First-principles data

SrH4As2O8 (P-1, No. 2)
functional: DFT-PBE
mean electron effective mass: 0.53 electron masses

GeSi3O8 (P3, No. 143)
functional: RPBE
mean electron effective mass: 1.51 electron masses